DFT results

MgSn2Se2Te (Fmm2) by HSE06 → calculated band gap 0.50 eV
InGa6Sb5As2 (R3m), (0001) in-plane biaxial strain of -1.5% by r2SCAN → lattice parameter a 4.228 Å, length of lattice vector c 74.07 Å, mass density 5.612 g/cm³, mean nearest-neighbour (NN) spacing 2.563 Å, shortest bond length from In to its first coordination sphere 2.616 Å, maximum first-shell In–neighbour separation r_max 2.828 Å